Computed values

The reaction O-H* + VOCl3 → O-VOCl2* + HCl (first ligand exchange) on hydroxylated monoclinic HfO2(-111) with 2.3 terminal and 2.3 bridging OH/nm² (slab model with a 1.31 nm² lateral cell) was studied in r2SCAN+rVV10, where its d_V-O (new bond, final state) equals 1.88 Å.